Crystal, System, Method, Remark, Highest harmonic wavenumber of H [cm-1], Bader charge of H [e]
V_OH defect (one H inside an O vacancy) in a-In-Ga-Zn-O with In:Ga:Zn = 3:2:1, "q = +1, H–Ga = 1.68 and 1.79 Å, nearest O at 2.64 Å from H", r²SCAN, a learned potential made the glass; this method's wavenumbers just missed their lab check, 1554, -0.51
H_i in a-In-Ga-O (In:Ga = 3:1), "q = -1, H–In = 1.82 and 1.94 Å, nearest O at 2.36 Å from H", r²SCAN, a learned potential made the glass; this method's wavenumbers just missed their lab check, 1654, -0.43
V_O containing one H in a-In2O3, "q = +1, H–In = 1.86 and 2.34 Å, nearest O at 2.67 Å from H", r²SCAN, a learned potential made the glass; this method's wavenumbers just missed their lab check, 1275, -0.46
V_OH defect (one H inside an O vacancy) in a-In-Ga-Zn-O with In:Ga:Zn = 3:1:1, "charge: +1, H–Ga bond: 1.67 Å, H–In bond: 2.06 Å, nearest O to H: 2.52 Å", r²SCAN, a learned potential made the glass; this method's wavenumbers just missed their lab check, 1498, -0.49
an O vacancy holding one H in amorphous Ga-Zn oxide (Ga:Zn = 1:1), "charge -1, with H bonded to Ga at 1.64 Å, Zn at 1.72 Å, and 2.44 Å from the nearest O", r²SCAN, a learned potential made the glass; this method's wavenumbers just missed their lab check, 1786, -0.46
one H sitting in an O vacancy of amorphous In-Zn oxide having In:Zn = 1:3, "charge q = -1, H threefold coordinated to Zn at 1.64, 1.68 and 2.14 Å, with its closest O 2.50 Å away", r²SCAN, a learned potential made the glass; this method's wavenumbers just missed their lab check, 1627, -0.45
interstitial H in amorphous InGaZnO4, "charge -1, with H bonded to In at 1.90 Å, Zn at 2.12 Å, Ga at 2.14 Å, and 2.50 Å from the nearest O", r²SCAN, a learned potential made the glass; this method's wavenumbers just missed their lab check, 1284, -0.50
amorphous Ga2O3 containing an H_i defect, "Ga–H configuration (1.57 Å), 2.48 Å between H and the closest O, charge state q = -1", r²SCAN, a learned potential made the glass; this method's wavenumbers just missed their lab check, 1886, -0.40